DFT results

According to r²SCAN, Si$_2$CN$_4$ in No. 41 (-1% biaxial strain in the (001) plane) has a lowest optical phonon at the zone centre (negative if imaginary) of 80.03 cm⁻¹, a mean electronic relative permittivity of 3.344 and a long-wavelength refractive index (mean over directions) of 1.829. At the GGA-PBEsol level, Ga$_2$MgS$_3$Te in No. 1 shows an elastic Debye temperature of 258.2 K. At the PET-OMat-S (machine-learned potential) level, the cesium potassium sodium telluride CsKNa$_2$Te$_2$ in No. 99 shows an elastic constant C44 of 6.18 GPa, a Poisson's ratio (Hill average) of 0.293, a longitudinal speed of sound in a polycrystal of 2.719 km/s, a transverse speed of sound in a polycrystal of 1.472 km/s and an elastic Debye temperature of 144.2 K. At the r2SCAN+D3(BJ) level, the titanium tin selenide TiSnSe$_4$ in No. 12 (+2.4% biaxial strain in the (100) plane) shows a lowest optical phonon at the zone centre (negative if imaginary) of -63.97 cm⁻¹. According to PET-OMAD-S (machine-learned potential), the magnesium zinc oxide MgZn$_5$O$_6$ in No. 157 has a mean lattice thermal conductivity at 300 K of 25.50 W/(m K), a lattice thermal conductivity across the c axis at 300 K of 23.44 W/(m K), a lattice thermal conductivity along the c axis at 300 K of 29.61 W/(m K) and a mean lattice thermal conductivity at 300 K with a single isotope of each element of 27.57 W/(m K). At the r²SCAN level, the strontium tantalum oxide SrTaO$_3$ in No. 127 shows a volume of 13 Å³ per atom. According to r²SCAN, the Gd-Co-Pt compound GdCo$_3$Pt$_2$ in No. 191 has a net moment of 2.2 μB per atom. According to MS-PBEl, Ga$_5$PSb$_4$ in No. 160 has a calculated band gap of 0.0 eV. According to MACE-MPA-0 (machine-learned potential), Mg2WAu3 in P4/mmm has a shear modulus (Hill average) of 44.19 GPa, a Young's modulus (Hill average) of 118.4 GPa, an elastic constant C11 of 173.8 GPa, an elastic constant C12 of 90.99 GPa, an elastic constant C13 of 108.3 GPa and an elastic constant C33 of 143.0 GPa. At the optB88-vdW level, the W-Al compound WAl$_2$ in No. 63 (at 6 GPa) shows a volume of 15 Å³ per atom. At the HSE level, the scandium indium aluminum nitride ScInAl$_2$N$_4$ in No. 115 (at 5 GPa) shows a calculated smallest direct gap of 3.403 eV. At the HSE level, ZnAgSbO$_4$ in No. 82 (on the lattice of AgZnPO4) shows a calculated smallest direct gap of 2.239 eV. According to r2SCAN+rVV10+SOC, the cesium strontium fluoride Cs$_2$SrF$_4$ in No. 139 (-0.5% biaxial strain in the (001) plane) has an energy relative to the unstrained cell of 0.306 meV/atom and a mean in-plane stress, positive in tension of -0.422 GPa. At the GGA-PBEsol level, MgCdZn2O4 in P3m1 shows a lowest optical phonon at the zone centre (negative if imaginary) of 46.73 cm⁻¹, a mean lattice thermal conductivity at 300 K of 12.80 W/(m K), a lattice thermal conductivity across the c axis at 300 K of 16.49 W/(m K), a lattice thermal conductivity along the c axis at 300 K of 5.398 W/(m K) and a mean lattice thermal conductivity at 300 K with a single isotope of each element of 13.54 W/(m K). According to PET-MAD-S 1.6 (machine-learned potential), CdAg$_2$SiS$_3$Te in No. 8 has an energy of formation of -0.5 eV per atom. At the AM05 level, TiMo2CN2 in P3m1 shows a calculated band gap of 0.0 eV.